Simulation summary

Formula; Symmetry; Theory; Result
TaW2Mo5; I4/mmm; r2SCAN meta-GGA; "crystallographic density D_x 13.38 g/cc; mean nearest-neighbor separation 2.737 angstrom; lattice parameter a 4.481 angstrom; unit-cell parameter c 12.71 angstrom; mean distance between the tungsten site and the 8 closest atoms 2.738 angstrom"
Ca3YAu4Li4; Cm; r2SCAN meta-GGA; "crystallographic density D_x 6.570 g/cc; mean nearest-neighbor separation 2.770 angstrom; lattice parameter a 8.910 angstrom; cell length b 7.555 angstrom; unit-cell parameter c 8.883 angstrom; conventional-cell β 120.0 °"
Al2Ga2SnSb2Te; C2; r2SCAN meta-GGA; "crystallographic density D_x 4.777 g/cc; mean nearest-neighbor separation 2.648 angstrom; lattice parameter a 13.84 angstrom; cell length b 6.181 angstrom; unit-cell parameter c 6.183 angstrom; conventional-cell β 116.1 °"
Sn2SiS3Se3; P3m1; r²SCAN+D3(BJ); "crystallographic density D_x 4.788 g/cc; mean nearest-neighbor separation 2.548 angstrom; lattice parameter a 3.621 angstrom; unit-cell parameter c 18.28 angstrom; mean distance between the silicon site and the 6 closest atoms 2.467 angstrom"
Pt6In2N; Fm-3m; r2SCAN meta-GGA; "crystallographic density D_x 16.71 g/cc; mean nearest-neighbor separation 2.288 angstrom; lattice parameter a 8.253 angstrom; Pt-site bond distance averaged over the first neighbor shell 2.107 angstrom"
Cu2InGaW4O16; C2; HSE06 hybrid DFT; "crystallographic density D_x 7.896 g/cc; mean nearest-neighbor separation 1.867 angstrom; lattice parameter a 9.528 angstrom; cell length b 11.67 angstrom; unit-cell parameter c 4.929 angstrom; conventional-cell β 91.02 °"
Ni2PdSn; P4/mmm; r2SCAN meta-GGA; "crystallographic density D_x 10.34 g/cc; mean nearest-neighbor separation 2.674 angstrom; lattice parameter a 3.849 angstrom; unit-cell parameter c 3.713 angstrom; mean distance between the palladium site and the 13 closest atoms 2.769 angstrom"
Ti2CoIr2CuGa2; P-4m2; r2SCAN meta-GGA; "crystallographic density D_x 11.20 g/cc; mean nearest-neighbor separation 2.606 angstrom; lattice parameter a 4.264 angstrom; unit-cell parameter c 6.050 angstrom; mean distance between the cobalt site and the 8 closest atoms 2.604 angstrom"
NbWMo2Si8; P4/mmm; r2SCAN meta-GGA; "crystallographic density D_x 7.018 g/cc; mean nearest-neighbor separation 2.608 angstrom; lattice parameter a 3.217 angstrom; unit-cell parameter c 15.85 angstrom; mean distance between the niobium site and the 10 closest atoms 2.670 angstrom"
Mg2GeS4; Fd-3m; r2SCAN meta-GGA; "crystallographic density D_x 3.028 g/cc; mean nearest-neighbor separation 2.342 angstrom; lattice parameter a 10.30 angstrom; S-site bond distance averaged over the first neighbor shell 2.254 angstrom"
Cd4S2SeTe; P-4m2; r2SCAN meta-GGA; "crystallographic density D_x 5.243 g/cc; mean nearest-neighbor separation 2.611 angstrom; lattice parameter a 4.336 angstrom; unit-cell parameter c 12.14 angstrom; mean distance between the cadmium site and the 4 closest atoms 2.649 angstrom"
Ca2Rh2Hg; Immm; r2SCAN meta-GGA; "crystallographic density D_x 7.528 g/cc; mean nearest-neighbor separation 2.737 angstrom; lattice parameter a 4.448 angstrom; cell length b 5.688 angstrom; unit-cell parameter c 8.484 angstrom; mean distance between the mercury site and the 4 closest atoms 2.731 angstrom"
ZnCd3Zr4Bi4; I4mm; r2SCAN meta-GGA; "crystallographic density D_x 8.990 g/cc; mean nearest-neighbor separation 2.981 angstrom; lattice parameter a 6.375 angstrom; unit-cell parameter c 14.57 angstrom; mean distance between the cadmium site and the 9 closest atoms 3.129 angstrom"
TaNb3N4O4; P1; r2SCAN meta-GGA; "crystallographic density D_x 7.494 g/cc; mean nearest-neighbor separation 2.012 angstrom; lattice parameter a 4.979 angstrom; cell length b 5.039 angstrom; unit-cell parameter c 5.194 angstrom; mean Ta–neighbor distance (7 nearest neighbors) 2.090 angstrom"
LuZr3N4; Pm-3m; r2SCAN meta-GGA; "crystallographic density D_x 8.510 g/cc; mean nearest-neighbor separation 2.309 angstrom; lattice parameter a 4.618 angstrom; mean distance between the lutetium site and the 6 closest atoms 2.309 angstrom"
AuSeO3; P-1; rVV10; "crystallographic density D_x 6.333 g/cc; mean nearest-neighbor separation 1.839 angstrom; lattice parameter a 3.783 angstrom; cell length b 5.793 angstrom; unit-cell parameter c 8.129 angstrom; mean distance between the gold site and the 4 closest atoms 2.185 angstrom"